* Na3K2SiP3 (No. 62), (100) slab, outermost layer K, subsurface Na, from the bulk band edges: r2SCAN+rVV10 ionization energy 2.56 eV
* ordered CuGa0.5Al0.5Te2 (No. 82), (110) slab, outermost layer CuGaTe2, subsurface CuAlTe2, from the bulk band edges: r2SCAN+rVV10 ionization energy 4.83 eV